{"formula": "In2AlPSb2", "sg": "#8", "case": "under 1 GPa pressure", "xc": "DFT (PBEsol)", "min. optical phonon freq. at Γ (imag. as negative) [cm^-1]": 44.10}
{"formula": "VPdNi2Ge2", "sg": "#99", "case": "under 5 GPa pressure", "xc": "r2SCAN meta-GGA", "theoretical energy gap [eV]": 0.00}
{"formula": "TeCl3", "sg": "#8", "xc": "optB88-vdW", "average volume per atom [Å3/atom]": 29.6}
{"formula": "Ta4Pt", "sg": "#69", "xc": "EAM (force field)", "remark": "doubtful: it relaxed to a cell whose proportions differ from the given one's by over 8%", "G_H [GPa]": 57.86, "E_VRH [GPa]": 157.8, "Voigt-Reuss-Hill Poisson ratio ν_VRH": 0.364, "isotropic aggregate V_P [km s⁻¹]": 3.962, "polycrystalline shear wave velocity [km s⁻¹]": 1.832, "θ_D from the mean sound velocity [K]": 235.7}
{"formula": "ordered Ga0.75Al0.25P0.5Sb0.5", "sg": "#160", "case": "-2.4% axial strain in the [11-20] direction", "xc": "DFT (PBEsol)", "strain energy [meV per atom]": 3.901, "uniaxial stress (tension positive) [GPa]": -2.208}
{"formula": "CoSiO3", "sg": "#51", "xc": "HSE06 hybrid DFT", "maximum site-projected spin moment [μB]": 2.655}
{"formula": "rock-salt AlP", "sg": "Fm-3m", "xc": "RPA@r2SCAN", "energy difference ΔE with respect to the zincblende phase [meV per atom]": 366.2}
{"formula": "ordered Ge0.25Sn0.5Si0.25O2", "sg": "#35", "xc": "DFT-LDA", "remark": "doubtful: it includes the strain energy of another functional's geometry", "formation enthalpy [eV per atom]": -2.21}
{"formula": "Mg3VO4", "sg": "#13", "xc": "r2SCAN meta-GGA", "maximum site-projected spin moment [μB]": 2.291}
{"formula": "Rb2YGaBr6", "sg": "R-3", "xc": "DFT (PBEsol)", "min. optical phonon freq. at Γ (imag. as negative) [cm^-1]": 15.18, "relative permittivity ε_r (electronic contribution, averaged over directions)": 3.650, "long-wavelength refractive index n_∞ averaged over polarisation directions": 1.911, "birefringence (n_e − n_o)": -0.035}
{"formula": "Al8C2S7O", "sg": "Cm", "xc": "r2SCAN meta-GGA", "frequency of the highest optical mode at Γ in the computed cell [cm^-1]": 755.5}
{"formula": "Rb2Ca2SbBi", "sg": "P4mm", "case": "+3% uniaxial strain along [100], other dimensions held", "xc": "r2SCAN meta-GGA", "static dielectric constant ε_0": 11.8}